DFT results

formula & symmetry & system & theory & remark & result \\
\hline
amorphous In-Ga-O with In:Ga = 1:1 & - & O atom (bonded to 3 In; 3.18 Å from the defect) at an O vacancy holding two H (charge +2; as one H on metal and a hydroxyl; the missing O was bonded to 2 In and 2 Ga; nearest metals Ga at 2.0 Å, In at 2.3 Å, Ga at 2.3 Å, In at 3.0 Å and In at 3.3 Å) & HSE06 on r2SCAN geometries & such values missed their lab check; a learned potential made the glass; the sign means little, as η is near 1 & ¹⁷O quadrupole coupling C_Q (eQV_zz/h) 3.32 MHz \\
zinc blende gallium phosphide & F-43m & substitutional nitrogen on the phosphorus site adjacent to substitutional oxygen on the phosphorus site, charge 0, spin 1/2, about Cs symmetry, nucleus: P with 4 Ga at 2.36 Å, 6.02 Å from the atom with the most spin, mean of 2 alike & DD-PBE0 on HSE06 geometries & the isotropic part lacks core polarization & isotropic hfcc a(³¹P) 38.7 MHz; ³¹P dipolar HFC A$_{dip}$ (A∥ = A$_{iso}$ + 2A_dip) 5.10 MHz \\
diamond-cubic Ge & Fd-3m & Cu on Ge's site, at the measured lattice, charge -2, spin 1/2, about Cs symmetry, nucleus: Ge with 4 Ge at 2.44 to 2.46 Å, 6.0 Å from the atom with the most spin & r2SCAN on HSE06 geometries & probably depends on the cell's size; sensitive to the k-mesh; the isotropic part lacks core polarization & a$_{iso}$(⁷³Ge) -6.10 MHz; anisotropic ⁷³Ge hyperfine coupling constant b (A∥ = a + 2b) -1.13 MHz \\
CH$_2$OH(ads) → CHOH(ads) + H(ads) on HfN(100) with mixed Hf/N termination & - & - & optB88-vdW//rev-vdW-DF2 & the same calculation in rev-vdW-DF2 missed its lab check & activation barrier relative to the adsorbed reactant 1.57 eV \\
hexagonal lanthanum oxide & - & substitutional hafnium on the lanthanum site adjacent to substitutional nitrogen on the oxygen site, charge -2, at a 4-fold site of O, C1 but nearly Cs symmetry, local vibrational mode: the highest of 2, mainly a stretch of Hf-N & RPBE at r2SCAN's lattice & its lab check passed, but had no case like this & ω$_{harm}$ 675 cm-1 \\
surface-bound CH$_3$C on the (100) facet of iridium & - & lateral cell area: 1.19 nm² & rev-vdW-DF2 & a forced packing, past saturation & work function at a coverage of 10.9 per nm² 3.02 eV; average QTAIM (Bader) charge per adsorbate at 10.9 nm⁻² -0.31 e \\
fluorine-terminated silicon (110) with one Si-F bond per top-layer atom & - & etch step Cl2(g) → Cl (on a further Si and its neighbour Si) + Cl (on the site's own Si), with the surface's Si-Si parted (the first reaction of Cl2 near the Si-Si chain bond of (*Si)(*SiF)2SiF), 1.25 nm² slab model & RPBE//r2SCAN+rVV10 & not checked against measurements & adsorption energy E$_{ads}$ before reaction (negative = exothermic) 0.23 eV; product energy minus the sum of the isolated reactant energies 0.14 eV \\
dissociation of adsorbed Ni(CH$_2$CHCH$_2$)$_2$ into adsorbed Ni(CH$_2$CHCH$_2$) and CH$_2$CHCH$_2$ on the Al/Ni-terminated NiAl(110) surface bearing 6.4 CH$_3$ per nm² & - & lateral cell area: 0.94 nm² & r2SCAN+rVV10//rev-vdW-DF2 & the same calculation in rev-vdW-DF2 missed its lab check on clean surfaces' barriers; the barrier may be far too high, as the path may not begin at the reactant's lowest pose; the layer rearranges into a higher form than its reference, and a lower one may exist; it binds differently on the clean surface & transition-state destabilization relative to the clean surface, both energies referenced to the gas (positive = less stable) 1.39 eV \\
the reaction SiHCl3* → SiCl3* + H* on Ni-terminated δ-Ni2Si(100) (axes b < a < c) precovered with 2.9 PF3 per nm² & - & 1.05 nm² cell & rev-vdW-DF2 & not checked against measurements; the layer rearranges into a higher form than its reference, and a lower one may exist; an adsorbed state may be short-lived; it may split as it lands & reaction energy with each species adsorbed separately -0.53 eV \\
monoclinic HfO2 & P21/c & Mg on Hf's site next to Ti on Hf's site, in its lowest form at each charge & HSE & not checked against measurements & hydrostatic strain-induced shift in formation energy for charge state q = -2 at ΔV/V = -1.5%, with E$_F$ at the valence band maximum -42 meV; hydrostatic strain-induced shift in formation energy for charge state q = -2 at ΔV/V = +1.5%, with E$_F$ at the valence band maximum 64 meV; ΔE$_{form}$ (-2% biaxial strain, (001) plane, q = -2, E$_F$ at VBM) -82 meV; ΔE$_{form}$ (+2% biaxial strain, (001) plane, q = -2, E$_F$ at VBM) 64 meV; strain-induced shift in formation energy for charge state q = -2 with E$_F$ at the valence band maximum, uniaxial stress along [100], ε = -1% 58 meV; strain-induced shift in formation energy for charge state q = -2 with E$_F$ at the valence band maximum, uniaxial stress along [100], ε = +1% -55 meV \\
the product complex of the gas-phase ligand exchange GeH2Cl2 + AlH3 → GeH3Cl + AlH2Cl & - & singlet & PBE0-D3(BJ)//ωB97X-D3(BJ) & not checked against measurements & enthalpy relative to the separated reactants at 298 K -142.1 kJ/mol \\
Al$_8$SbAs$_7$ & F-43m & substitutional zinc on the aluminum site, ordered-alloy host, Wyckoff position 16e, coordinated by 3 As and 1 Sb (mean bond length 2.49 Å) & HSE & a further charge may be stable; not checked against measurements & maximum stable charge state 0.00 e; lowest stable charge state q -1 e \\